{"compound": "MgAs₂", "space_group": "P2₁/m, No. 11", "method": "GGA-PBEsol", "remark": "without LO-TO splitting", "top optical phonon [cm-1]": 249}
{"compound": "NbZrTa2Si2", "space_group": "Fmm2", "method": "r2SCAN meta-GGA", "phonon-limited resistivity at 300 K [μΩ cm]": 34.2}